* dissociation of adsorbed MoOI into adsorbed MoO and I on Mo/Si-terminated tetragonal MoSi₂(110): r2SCAN+rVV10//rev-vdW-DF2 (remark: the same calculation in rev-vdW-DF2 missed its lab check; the saddle has no imaginary mode on a rigid slab) activation barrier from the adsorbed reactant 1.61 eV
* R3m InGaZnO₄ with Nb substituted for 6.25% of the Ga atoms (7.7×10²⁰ cm⁻³), crystal with Ga and Zn in separate layers, periodic array of neutral dopants, at the undoped r2SCAN lattice, site symmetry m, no spin-orbit coupling: TASK on r2SCAN geometries (remark: not checked against measurements; another form is close in energy, and other methods may prefer it) dopant scattering potential for electrons (rms matrix element times cell volume, between states 0.60 Å⁻¹ apart and 1.09 eV from the band edge) 51 eV Å³